{"formula": "Hf2Te3", "sg": "#148", "xc": "MS-PBEl", "theoretical bandgap energy [eV]": 0.00}